Simulation summary

formula; space group; theory; real part of the dielectric function at 633 nm; imaginary permittivity ε″ at 633 nm
Ca2RhP; Amm2; r²SCAN; 6.1; 16